First-principles data

| crystal | symmetry | system | method | remark | ΔHf [eV atom⁻¹] |
|---|---|---|---|---|---|
| Sn2GeO2 | I-4m2, tetragonal | - | PBE+D3(BJ) | - | -0.49 |
| InGa2As3 | C2221, orthorhombic | - | r²SCAN | doubtful: it includes the strain energy of another functional's geometry | -0.42 |
| GeZrSi2O8 | I-4m2 | - | PBE | - | -2.44 |
| Li3PSeS3 | Aem2, orthorhombic | - | RPBE | doubtful: it includes the strain energy of another functional's geometry | -0.84 |
| Cu2ZnSnO4 | P4mm | - | MACE-MPA-0 (machine-learned potential) | doubtful: it includes the strain energy of another functional's geometry | -0.90 |
| SnSiO4 | I-4, tetragonal | - | MS2 | doubtful: it includes the strain energy of another functional's geometry | -2.02 |
| cubic PbZrO3 | Pm-3m, cubic | Pmmm prior to relaxation | PBE | - | -2.44 |
| Sc2Pd2Pb | P4/mbm, tetragonal | - | PET-OMat-S (machine-learned potential) | - | -0.77 |
| Mg4GdZn2Al6 | Immm | - | PBE+U | - | -0.04 |
| AuAgCu2 | P4/mmm, tetragonal | - | PBE | doubtful: it relaxed to a cell whose proportions differ from the given one's by over 8% | 0.01 |
| TlGaSb2 | P-4m2, tetragonal | - | r²SCAN | - | -0.05 |
| Pb2TiNbO6 | P4/mmm | - | rVV10 | doubtful: it includes the strain energy of another functional's geometry | -2.36 |
| Ba4FeNiO8 | Pc | - | PBEsol | doubtful: it includes the strain energy of another functional's geometry | -2.21 |
| GaIn2As2Sb | P3m1, trigonal | - | LDA | - | -0.14 |
| HfLu | P-6m2, hexagonal | - | PET-OMat-S (machine-learned potential) | - | 0.09 |
| Y3InN4 | C2/m, monoclinic | - | SevenNet-l3i5 (machine-learned potential) | - | -1.23 |